compound, space group, system, method, remark, ⁹¹Zr quadrupole coupling constant CQ [MHz], spin density integrated over the atom's Voronoi cell [electrons]
monoclinic ZrO2, "P2_1/c, #14", "gallium replacing zirconium, charge +2, spin 3/2, about C1 symmetry, nucleus: Zr with 7 O at 2.02 to 2.29 Å, 2.29 Å from the atom with the most spin", r²SCAN on HSE06 geometries, "a lower, rearranged state exists", -44.4, -0.024